Within r²SCAN+rVV10, MoSe2O7 (P1) is found to have a static permittivity of 12.